Simulation summary

Q: What does RPBE//r²SCAN+rVV10 give for the reaction NH2(surface) + HBr(g) → Br(surface) + NH3(g) on GaN(0001) with 75% of the surface Ga atoms terminated by NH2 and 25% by NH3, after replacement of 5.7 NH2/nm² with Br (A = 1.05 nm² per surface cell) (remark: not checked against measurements; a rebuilt layer, which a real surface needn't reach; the polar slab has an unscreened field)?
A: The average reaction energy from zero to this coverage is -0.91 eV and the average reaction energy from 2.9 per nm² to this coverage is -0.61 eV.